Calculated properties

With DFT-r2SCAN, we obtain for Cs2RbScF6 (space group Fm-3m) (on the lattice of Cs2RbAlF6) (remark: without LO-TO splitting) a top optical phonon of 571 cm⁻¹. Calculations on Mg2La2CuAgP4 (space group Cm) with MACE-MPA-0 (machine-learned potential) (remark: without LO-TO splitting) yield a top optical phonon of 303 cm⁻¹.